Al<sub>4</sub>IrCoTi<sub>4</sub> in No. 2; DFT-LDA (remark: doubtful: it includes the strain energy of another functional's geometry); formation energy referenced to the C2/m phases of Ti<sub>2</sub>CoAl<sub>2</sub> and Ti<sub>2</sub>IrAl<sub>2</sub> 8.113 meV per atom